Within r²SCAN on HSE06 geometries, a complex of substitutional platinum and a hydrogen interstitial in elemental silicon (Si) (charge 0, spin 1/2, about Cs symmetry, nucleus: Si with 4 Si at 2.35 to 2.36 Å, 3.95 Å from the atom with the most spin, mean of 2 alike) (remark: the isotropic part lacks core polarization) is found to have a ²⁹Si isotropic hf coupling (A_xx + A_yy + A_zz)/3 of -18.3 MHz and a ²⁹Si anisotropic HFCC A_aniso (A∥ = A_iso + 2A_aniso) of -3.15 MHz.